Simulation summary

| Compound | Symmetry | System | Theory | Unpaired-spin count for q = +3 | Unpaired-spin count for q = +2 | Unpaired-spin count for q = 0 | Unpaired-spin count for q = -2 |
|---|---|---|---|---|---|---|---|
| BaZrO₃ | I4/mcm | point defect Ba_Zr | r2SCAN with HSE06 band edges | 1 | 0.00 | 0.00 | 0.00 |